First-principles data

We ran transition-state theory on rev-vdW-DF2//r²SCAN+rVV10 on the reaction Ru(tmm)(CO)3 → Ru(tmm)(CO)2* + CO (Ru(tmm)(CO)3 = tricarbonyl(trimethylenemethane)ruthenium) at a full inhibitor layer of benzotriazole (bound by benzotriazole + NH2* → C6H4N3* + NH3; 3.4 per nm²) on a-Si3N4 slab terminated by NH2 (4.3 nm⁻²) and NH (4.3 nm⁻²) (1.16 nm² cell, gas at 10 Pa) (remark: not checked against measurements; from a constrained structure, not a true saddle; its edge-sharing tetrahedra may be unusually reactive; one patch of a glass that a learned potential made; the final products' energy is unknown; the slab has a lower form; with estimated vibrations) and found that its lg(r_net / s⁻¹) per site, competing pathways excluded, T = 150 °C is -39.5, its lg(r_net / s⁻¹) per site, competing pathways excluded, T = 250 °C is -32.0 and its lg(r_net / s⁻¹) per site, competing pathways excluded, T = 350 °C is -26.9.
When the reaction [C5H7O2]* + Mo(NtBu)2(NMe2)2 → NMe2* + [C5H7O2]Mo(NtBu)2(NMe2)* (Mo(NtBu)2(NMe2)2 = bis(tert-butylimido)bis(dimethylamido)molybdenum) at a full inhibitor layer of acetylacetone (enol) (bound by Hacac → C5H7O2* + ½ H2; 3.3 per nm²), less one molecule per cell, on clean molybdenum (110) surface (1.54 nm² cell, gas at 10 Pa) is calculated with transition-state theory on r²SCAN+rVV10 (remark: not checked against measurements; from a constrained structure, not a true saddle; the product can fall back, so it assumes a further step that takes 1 s; with estimated vibrations), the lg(r_net / s⁻¹) per site, competing pathways excluded, T = 150 °C is -19.0, the lg(r_net / s⁻¹) per site, competing pathways excluded, T = 250 °C is -19.0 and the lg(r_net / s⁻¹) per site, competing pathways excluded, T = 350 °C is -19.1.
We ran transition-state theory on rev-vdW-DF2//r²SCAN+rVV10 on the reaction [C2H5S]* + Ru(tmm)(CO)3 → [C2H5S]Ru(tmm)(CO)2* + CO (Ru(tmm)(CO)3 = tricarbonyl(trimethylenemethane)ruthenium) at a full inhibitor layer of ethanethiol (bound by EtSH → C2H5S* + ½ H2; 6.3 per nm²), less one molecule per cell, on clean ruthenium (0001) surface (1.57 nm² cell, gas at 10 Pa) (remark: not checked against measurements; from a constrained structure, not a true saddle; other bonds change too; the final products' energy is unknown; the top may be a constrained point on the way into the layer; with estimated vibrations) and found that its lg(r_net / s⁻¹) per site, competing pathways excluded, T = 150 °C is -32.0, its lg(r_net / s⁻¹) per site, competing pathways excluded, T = 250 °C is -26.2 and its lg(r_net / s⁻¹) per site, competing pathways excluded, T = 350 °C is -22.1.
We ran transition-state theory on rev-vdW-DF2//r²SCAN+rVV10 on the reaction [CH3O3S]* + Hf(NMe2)4 → NMe2* + [CH3O3S]Hf(NMe2)3 (Hf(NMe2)4 = tetrakis(dimethylamido)hafnium) at a full inhibitor layer of methanesulfonic acid (bound by MeSO3H + OH* → CH3SO3* + H2O; 3.4 per nm²) on a-SiO2 (4.1 OH/nm²) (1.45 nm² cell, gas at 10 Pa) (remark: not checked against measurements; an unconfirmed saddle; one patch of a glass that a learned potential made; the separated products may be too high; the slab has a lower form; with estimated vibrations) and found that its lg(r_net / s⁻¹) per site, competing pathways excluded, T = 150 °C is -8.3, its lg(r_net / s⁻¹) per site, competing pathways excluded, T = 250 °C is -7.7 and its lg(r_net / s⁻¹) per site, competing pathways excluded, T = 350 °C is -7.3.
We ran transition-state theory on optB88-vdW//r²SCAN+rVV10 on the reaction C4H4N* + H2 → pyrrole + H* at a full inhibitor layer of pyrrole (bound by pyrrole + OH* → C4H4N* + H2O; 2.7 per nm²) on a-Al2O3 (7.2 OH/nm²) (1.11 nm² cell, gas at 10 Pa) (remark: r2SCAN+rVV10 missed its lab check on layers' densities and losses; a higher saddle may lie on the way; one patch of a glass that a learned potential made; the slab has a lower form) and found that its lg(r_net / s⁻¹) per site, competing pathways excluded, T = 150 °C is -18.9, its lg(r_net / s⁻¹) per site, competing pathways excluded, T = 250 °C is -14.8, its lg(r_net / s⁻¹) per site, competing pathways excluded, T = 350 °C is -12.1 and its lg(r_net / s⁻¹) per site, competing pathways excluded, T = 450 °C is -10.1.
When the reaction O-H* + MoO2Cl2 → O-MoOCl2(OH)* on a-Ta2O5 (4.7 OH/nm²) (1.27 nm² cell, gas at 10 Pa) is calculated with transition-state theory on r²SCAN+rVV10 (remark: this method missed its lab check on sticking probabilities; a lower path may exist; a proton moves first, over the path's highest saddle; includes a surface proton's move; one patch of a glass that a learned potential made; other bonds change too; the product can fall back, so it assumes a further step that takes 1 s; the slab has a lower form), the lg(r_net / s⁻¹) per site, competing pathways excluded, T = 150 °C is 1.2, the lg(r_net / s⁻¹) per site, competing pathways excluded, T = 250 °C is 1.1, the lg(r_net / s⁻¹) per site, competing pathways excluded, T = 350 °C is 0.2 and the lg(r_net / s⁻¹) per site, competing pathways excluded, T = 450 °C is -1.7.
We ran transition-state theory on HSE06-D3(BJ)//r²SCAN+rVV10 on the reaction Cl* + Si2H6 → SiH3* + SiH3Cl on Si(100)-(2×1), with one Cl on each dimer atom (1.18 nm² cell, gas at 10 Pa) (remark: r2SCAN+rVV10 missed its lab check on sticking probabilities; a higher saddle may lie on the way; a lower, reacted state exists; the saddle covers only part of the step; with estimated vibrations) and found that its lg(r_net / s⁻¹) per site, competing pathways excluded, T = 150 °C is -24.4, its lg(r_net / s⁻¹) per site, competing pathways excluded, T = 250 °C is -19.6, its lg(r_net / s⁻¹) per site, competing pathways excluded, T = 350 °C is -16.3 and its lg(r_net / s⁻¹) per site, competing pathways excluded, T = 450 °C is -14.0.
We ran transition-state theory on optB88-vdW//r²SCAN+rVV10 on the reaction RuO4 → RuO3* + O* at a full inhibitor layer of ethanethiol (bound by EtSH → C2H5S* + ½ H2; 5.0 per nm²), less one molecule per cell, on clean TiN(100) surface (1.78 nm² cell, gas at 10 Pa) (remark: not checked against measurements; its electronic state is in doubt; other bonds change too; the inhibitors move aside, over an unknown barrier; the product can fall back, so it assumes a further step that takes 1 s; with estimated vibrations) and found that its lg(r_net / s⁻¹) per site, competing pathways excluded, T = 150 °C is -10.1, its lg(r_net / s⁻¹) per site, competing pathways excluded, T = 250 °C is -8.0 and its lg(r_net / s⁻¹) per site, competing pathways excluded, T = 350 °C is -6.6.
We ran transition-state theory on optB88-vdW//r²SCAN+rVV10 on the reaction EtSH → SH* + C2H5* (EtSH = ethanethiol) on clean copper (111) surface (0.88 nm² cell, gas at 10 Pa) (remark: r2SCAN+rVV10 missed its lab check on sticking probabilities; the product can fall back, so it assumes a further step that takes 1 s; with estimated vibrations) and found that its lg(r_net / s⁻¹) per site, competing pathways excluded, T = 150 °C is -5.9, its lg(r_net / s⁻¹) per site, competing pathways excluded, T = 250 °C is -7.2, its lg(r_net / s⁻¹) per site, competing pathways excluded, T = 350 °C is -8.1 and its lg(r_net / s⁻¹) per site, competing pathways excluded, T = 450 °C is -8.7.
When the reaction MoO2Cl2 → MoOCl2* + O* at a full inhibitor layer of ethanol (bound by EtOH → C2H5O* + ½ H2; 5.4 per nm²), less one molecule per cell, on bare Co(0001) (1.47 nm² cell, gas at 10 Pa) is calculated with transition-state theory on r²SCAN+rVV10 (remark: not checked against measurements; no saddle was found; the product can fall back, so it assumes a further step that takes 1 s; the products lie above the transition state; the reference layer relaxed to a lower form; with estimated vibrations), the lg(r_net / s⁻¹) per site, competing pathways excluded, T = 250 °C is -10.6, the lg(r_net / s⁻¹) per site, competing pathways excluded, T = 400 °C is -8.3 and the lg(r_net / s⁻¹) per site, competing pathways excluded, T = 550 °C is -6.8.
When the reaction BuPO3H2 → O2P(OH)Bu* + H* (by O-H scission; BuPO3H2 = butylphosphonic acid) on clean platinum (111) surface (1.07 nm² cell, gas at 10 Pa) is calculated with transition-state theory on optB88-vdW//r²SCAN+rVV10 (remark: r2SCAN+rVV10 missed its lab check on sticking probabilities; assumes that the H is carried off; its electronic state is in doubt), the lg(r_net / s⁻¹) per site, competing pathways excluded, T = 150 °C is 4.3, the lg(r_net / s⁻¹) per site, competing pathways excluded, T = 250 °C is 4.3, the lg(r_net / s⁻¹) per site, competing pathways excluded, T = 350 °C is 4.0 and the lg(r_net / s⁻¹) per site, competing pathways excluded, T = 450 °C is 3.5.
We ran transition-state theory on r²SCAN+rVV10 on the reaction O-[C3H9Si]* + MoCl5 → O-MoCl4* + [C3H9Si]Cl at a full inhibitor layer of (dimethylamino)trimethylsilane (bound by SiMe3(NMe2) + H* → SiC3H9* + C2H7N; 2.5 per nm²) on amorphous Si2N2O surface terminated with 1.7 NH2, 3.4 OH and 3.4 NH groups per nm² (1.18 nm² cell, gas at 10 Pa) (remark: not checked against measurements; from a constrained structure, not a true saddle; its edge-sharing tetrahedra may be unusually reactive; one patch of a glass that a learned potential made; the slab has a lower form; with estimated vibrations) and found that its lg(r_net / s⁻¹) per site, competing pathways excluded, T = 250 °C is -16.8, its lg(r_net / s⁻¹) per site, competing pathways excluded, T = 400 °C is -13.8 and its lg(r_net / s⁻¹) per site, competing pathways excluded, T = 550 °C is -11.8.
We ran transition-state theory on rev-vdW-DF2//r²SCAN+rVV10 on the reaction O-H* + Hf(MeCp)2Me(OMe) → O-Hf(MeCp)2Me* + MeOH (Hf(MeCp)2Me(OMe) = methoxo(methyl)bis(methylcyclopentadienyl)hafnium) at a full inhibitor layer of trimethoxy(propyl)silane (bound by Si(nPr)(OMe)3 + H* → SiC5H13O2* + CH4O; 2.5 per nm²) on amorphous HfO2 with 6.7 OH per nm² (1.19 nm² cell, gas at 10 Pa) (remark: not checked against measurements; a structure isn't fully relaxed; from a constrained structure, not a true saddle; one patch of a glass that a learned potential made; the final products' energy is unknown; with estimated vibrations) and found that its lg(r_net / s⁻¹) per site, competing pathways excluded, T = 150 °C is -54.8, its lg(r_net / s⁻¹) per site, competing pathways excluded, T = 250 °C is -45.1 and its lg(r_net / s⁻¹) per site, competing pathways excluded, T = 350 °C is -38.5.
We ran transition-state theory on r²SCAN+rVV10 on the reaction MoCl5 → MoCl4* + Cl* at a full inhibitor layer of CF3COOH (bound by CF3COOH → C2OF3* + O* + ½ H2; 3.4 per nm²), less one molecule per cell, on clean tungsten (110) surface (1.48 nm² cell, gas at 10 Pa) (remark: not checked against measurements; from a constrained structure, not a true saddle; with estimated vibrations) and found that its lg(r_net / s⁻¹) per site, competing pathways excluded, T = 250 °C is 4.1, its lg(r_net / s⁻¹) per site, competing pathways excluded, T = 400 °C is 4.0 and its lg(r_net / s⁻¹) per site, competing pathways excluded, T = 550 °C is 3.7.
We ran transition-state theory on r²SCAN+rVV10 on the reaction O-H* + Ru(EtCp)(NC4H4) → O-Ru(NC4H4)* + EtCpH (Ru(EtCp)(NC4H4) = (ethylcyclopentadienyl)(pyrrolyl)ruthenium) on a-TiO2 (4.1 OH/nm²) (1.46 nm² cell, gas at 10 Pa) (remark: this method missed its lab check on sticking probabilities; one patch of a glass that a learned potential made; other bonds change too; the product can fall back, so it assumes a further step that takes 1 s; the saddle may be that of another motion; with estimated vibrations) and found that its lg(r_net / s⁻¹) per site, competing pathways excluded, T = 150 °C is -19.3, its lg(r_net / s⁻¹) per site, competing pathways excluded, T = 250 °C is -15.6, its lg(r_net / s⁻¹) per site, competing pathways excluded, T = 350 °C is -14.6 and its lg(r_net / s⁻¹) per site, competing pathways excluded, T = 450 °C is -14.6.